compound, symmetry, method, remark, result
SrSm2O4, Pnma, r2SCANh, 4f levels left out, calculated Eg 4.80 eV
Cs3Eu2F9, P-3m1, r2SCAN+rVV10, the magnetic order is undecided, magnetic moment 0.86 μB/atom